Calculations on SiH(CH₃)₃* dissociation to SiH(CH₃)₂* + CH₃* on Mo(110) with 2.3 acac/nm² preadsorbed (1.75 nm² cell, acac: acetylacetonate) with rev-vdW-DF2 (remark: this method missed its lab check on clean surfaces' barriers; the layer has a lower arrangement that the search missed; only an estimate, as no saddle converged; further bonds break past the saddle) yield a barrier height from the adsorbed reactant to the transition state of 1.19 eV and a transition-state energy referenced to the vapor-phase reactant of 0.75 eV.

With rev-vdW-DF2, we obtain for the reaction AlH(CH3)2* → Al(CH3)2* + H* on Al/Ni-terminated NiAl(110) precovered with 7.5 CH3 per nm² (0.94 nm² cell) (remark: this method missed its lab check on clean surfaces' barriers; the layer rearranges into a lower form than its reference; an adsorbed state may be short-lived; the layer has a lower arrangement that the search missed; counts from the reactant's rearranged layer; the top may be too high, as its layer is in a higher form than the reactant's) a barrier height from the adsorbed reactant to the transition state of 0.25 eV.

Calculations on the surface reaction CH₃CH₂CCH_ads → CH₃CH₂CC_ads + H_ads on CoSi₂(110), Co/Si termination with RPBE//rev-vdW-DF2 yield a barrier height from the adsorbed reactant to the transition state of 1.80 eV and a transition-state energy referenced to the vapor-phase reactant of 0.12 eV.

With rev-vdW-DF2, we obtain for the reaction Rh(hfac)(CO)2* → Rh(CF3C(O)CC(CF3)O)(CO)2* + H* on Rh(111) precovered with 7.6 H per nm² (1.57 nm² cell, hfac: hexafluoroacetylacetonate) (remark: this method missed its lab check on clean surfaces' barriers) a barrier height from the adsorbed reactant to the transition state of 1.35 eV, a transition-state energy referenced to the vapor-phase reactant of -1.72 eV and a transition-state energy relative to that on the clean surface, both referenced to the gas phase of 0.30 eV.

With r2SCAN+rVV10//rev-vdW-DF2, we obtain for the reaction Al(C2H5)2(Cp)* → Al(C2H5)(Cp)* + C2H5* on Al-terminated θ-CuAl2(001) (remark: the same calculation in rev-vdW-DF2 missed its lab check; an adsorbate's ring lies on the surface, and has nearly left its metal) a barrier height from the adsorbed reactant to the transition state of 0.29 eV.

Calculations on bond cleavage in adsorbed CH₃ yielding CH₂* + H* on the Mo/Si termination of tetragonal MoSi₂(110) with optB88-vdW//rev-vdW-DF2 (remark: the same calculation in rev-vdW-DF2 missed its lab check) yield a barrier height from the adsorbed reactant to the transition state of 0.51 eV.

Calculations on the reaction OC(O)CCO* → CC(O)O* + CO* on Ir(100) with rev-vdW-DF2 (remark: this method missed its lab check) yield a barrier height from the adsorbed reactant to the transition state of 0.40 eV.

Calculations on the reaction Ru(Me-amd)2(CO)2* → Ru(Me-amd)(CO)2* + Me-amd* on Ru(0001) precovered with 5.0 CH3 per nm² (1.59 nm² cell, Me-amd: N,N'-dimethylacetamidinate) with rev-vdW-DF2 (remark: this method missed its lab check on clean surfaces' barriers; DFT didn't follow the whole path) yield a barrier height from the adsorbed reactant to the transition state of 0.60 eV.

With RPBE//rev-vdW-DF2, we obtain for the dissociation of adsorbed AlI into adsorbed Al and I on the Al-terminated Ni₂Al₃(101̄1) surface a barrier height from the adsorbed reactant to the transition state of 0.47 eV and a transition-state energy referenced to the vapor-phase reactant of -1.71 eV.

With r2SCAN+rVV10//rev-vdW-DF2, we obtain for Al–amidinate bond cleavage in Al(CH₃CH(CH₂)CH₃)(Me-amd)* yielding Al(CH₃CH(CH₂)CH₃)* + Me-amd* on RuAl(110) with Al/Ru termination (Me-amd: N,N'-dimethylacetamidinate) (remark: the same calculation in rev-vdW-DF2 missed its lab check; the slab's lower magnetic state isn't used) a barrier height from the adsorbed reactant to the transition state of 0.25 eV.

Calculations on the reaction Cu(hfac)(cod)* → Cu(CF3C(O)CC(CF3)O)(cod)* + H* on Al/Cu-terminated η2-CuAl(001) (axes b < c < a) (cod: 1,5-cyclooctadiene, hfac: hexafluoroacetylacetonate) with r2SCAN+rVV10//rev-vdW-DF2 (remark: the same calculation in rev-vdW-DF2 missed its lab check; an adsorbed state has a lower form, perhaps behind a barrier; it probably has a faster way to split) yield a barrier height from the adsorbed reactant to the transition state of 2.48 eV.

With optB88-vdW//rev-vdW-DF2, we obtain for the surface step Si₃H₈(ads) → SiH₃SiH₂(ads) + SiH₃(ads) on Ni/Si-terminated NiSi(111) with a preadsorbed Cl coverage of 6.9 nm⁻² (cell cross-section 1.16 nm^2) (remark: the same calculation in rev-vdW-DF2 missed its lab check on clean surfaces' barriers; an adsorbed state may be short-lived) a barrier height from the adsorbed reactant to the transition state of 2.17 eV.